{"compound": "Ti3Ag3Pt2", "space_group": "R-3m", "system": "2 + 2 superlattice", "method": "PET-MAD-S 1.6 (machine-learned potential)", "volume [Å³ per atom]": 16.5}